First-principles data

When F$_6$Rb$_2$Rh in P-3m1 is calculated with r2SCAN, the mean spins with what they induce (Rh) is 1 μB.